DFT results

RPBE//rev-vdW-DF2 gives the reaction CH3C(CH2)N* → CH3C(CH)N* + H* on Ni(111) (remark: not checked against measurements) a reaction energy (each species adsorbed separately) of 0.09 eV. harmonic transition-state theory on optB88-vdW//rev-vdW-DF2 predicts that the reaction Ni(CO)2* → Ni(CO)* + CO* on Al/Ni-terminated NiAl(110) (remark: the same calculation in rev-vdW-DF2 missed its lab check on barriers) has a log10 of the forward rate constant in s⁻¹ (200 °C) of 7.5, a log10 of the forward rate constant in s⁻¹ (300 °C) of 8.4, a log10 of the forward rate constant in s⁻¹ (400 °C) of 9.1 and a log10 of the backward rate constant in s⁻¹ (300 °C, per site at unit coverages) of 11.3.